Calculated properties

When InGaTeSe in P2/m (-1.6% strain applied along the [001] axis) is calculated with PBE, the N(E) within ~0.4 eV of E_F is 0.392 states/eV per atom, the strain-induced change in total energy is 0.776 meV/atom and the uniaxial normal stress (compression negative) is -0.434 GPa.

We ran LAK on W3TaS4Se4 in P3m1 and found that its N(E) within ~0.4 eV of E_F is 0.180 states/eV per atom.

When KCoF3 in P4/mmm (+0.8% strain applied along the [110] axis) is calculated with PBEsol (remark: doubtful), the N(E) within ~0.4 eV of E_F is 0.660 states/eV per atom.

We ran SCAN on pyrite PdSe2 and found that its N(E) within ~0.4 eV of E_F is 0.533 states/eV per atom.

We ran optB88-vdW on HfZrN in Pm (+0.75% (001) biaxial strain) and found that its N(E) within ~0.4 eV of E_F is 0.513 states/eV per atom.

When V2TaNbO8 in Immm (FM) is calculated with PBE, the N(E) within ~0.4 eV of E_F is 0.513 states/eV per atom, the spin polarization P close to the Fermi level is 87.66 % and the largest atomic spin magnetic moment is 1.677 μB.

We ran PBE+D3(BJ) on ScB5N6 in P-6m2 and found that its N(E) within ~0.4 eV of E_F is 0.122 states/eV per atom.

We ran r2SCAN on LiIr6P4 in P-6m2 (in the unit cell of LiCo6P4) and found that its N(E) within ~0.4 eV of E_F is 0.260 states/eV per atom.

When Si11C in Pm (+1% biaxial strain in the (001) plane) is calculated with PBEsol, the N(E) within ~0.4 eV of E_F is 0.070 states/eV per atom.

We ran SCAN on W2GeSi3 in P2/m (+3.38% shear strain between [001] and [010]) and found that its N(E) within ~0.4 eV of E_F is 0.127 states/eV per atom.

When ZrSi5C2Ge4 in Pm is calculated with PW91 (remark: doubtful), the N(E) within ~0.4 eV of E_F is 0.146 states/eV per atom.

When PdNi6AuIn4 in Pmm2 (+1.6% biaxial strain in the (001) plane) is calculated with PBE, the N(E) within ~0.4 eV of E_F is 0.774 states/eV per atom, the strain-induced change in total energy is 4.644 meV/atom and the average in-plane stress (σ_xx + σ_yy)/2 (tensile > 0) is 2.570 GPa.